Q: What does r2SCAN+rVV10 give for a free-standing (110) slab of monoclinic (P21/c) Hf$_{0.5}$Zr$_{0.5}$O$_2$ with 10 cation layers (alternating Hf/Zr atomic layers, clean surfaces) (remark: not checked against measurements)?
A: The surface excess stress parallel to the cell edge of length 5.27 Å (positive values indicate tension) is -2.53 N/m, the surface stress perpendicular to the 5.27 Å cell edge (tensile positive) is 1.52 N/m and the magnitude of the shear component of the surface stress along the 5.27 Å axis is 0.23 N/m.